non-crystalline InGaZnO₄ formed by cooling at 3 kelvin per picosecond, In atom (neighbours O at 2.08, 2.09, 2.15, 2.17, 2.18 and 2.41 Å; nearest metal Zn at 2.99 Å), pristine, quenched model 7
functional: r2SCAN
remark: not checked against measurements; a learned potential made the glass
ΔEB(In 1s, initial state) with respect to the pristine-film In average: -0.40 eV